Calculated properties

formula	system	theory	remark	energy of reaction for passivation, with the atomic chemical potential fixed by Cl2 molecules and E_F at the centre of the Al0.25Ga0.75N band gap (negative if energy is released) [eV]	passivation reaction energy (negative if exothermic) from HCl, releasing 1/2 H2 (Fermi level at mid-gap of Al0.25Ga0.75N) [eV]
Ga dangling bond (backed by three N) with added Cl near the interface of Al2O3 on Al0.25Ga0.75N(0001)	0.8 Å into the Al0.25Ga0.75N from interface 1, the Ga face, (0001), of Al0.25Ga0.75N against Al2O3	HISS	one site in one model; the site was built around H, so may be tight; a lower structure may be missing; not checked against measurements	-0.69	0.33